Computed values

Crystal, Space group, Case, Functional, Mean density of states in a window of roughly ±0.4 eV centred on E_F [states/eV per atom]
La7Co3, "P6_3mc, hexagonal", on the lattice of La7Pd3, DFT-PBE, 1.292